DFT results

BaFLaS2 (space group P4/nmm, No. 129) | PET-MAD-S 1.6 (machine-learned potential) | lowest optical phonon at the zone centre (negative if imaginary): 25.34 cm⁻¹